DFT results

PET-OMat-S (machine-learned potential) gives AgCo6W3Nb3 (Cm) a frequency of the lowest Γ-point optical mode (negative values denote imaginary frequencies) of 68.59 1/cm.
PBEsol+U predicts that FeRuSe4 (P2/m) has a frequency of the lowest Γ-point optical mode (negative values denote imaginary frequencies) of 133.2 1/cm.